DFT results

compound & system & theory & remark & C_Q (e²qQ/h) of ²H [MHz] & EFG tensor asymmetry \\
\hline
amorphous ternary oxide containing gallium and zinc in a mole ratio of 5 to 1 & H atom (of a hydroxyl; nearest O at 0.968 and 2.15 Å; its O has Ga at 1.90 Å (which has 3 O), Ga at 1.97 Å (5 O)) at interstitial H (charge -1; as a hydroxyl; nearest metals Ga at 2.4 Å, Ga at 2.5 Å, Zn at 2.8 Å, Ga at 2.9 Å and Ga at 3.0 Å) & LAK on r2SCAN geometries & such values missed their lab check, which had only other elements; a learned potential made the glass; metals trap two of the electrons; includes a lasting rearrangement of the glass & 0.287 & 0.05 \\
In-Ga-Zn oxide (amorphous, 3:2:1 metal atomic ratio) & H atom (neighbours Ga at 1.68 Å (which has 3 O), Ga at 1.79 Å (3 O); nearest O at 2.64 and 2.69 Å) at an O vacancy holding one H (charge +1; as H on metal; the missing O was bonded to 2 In and 2 Ga; nearest metals Ga at 1.8 Å, Ga at 2.1 Å, In at 2.5 Å, In at 2.6 Å and In at 3.6 Å) & HSE06 on r2SCAN geometries & such values missed their lab check, which had only other elements; a learned potential made the glass & 0.053 & 0.69 \\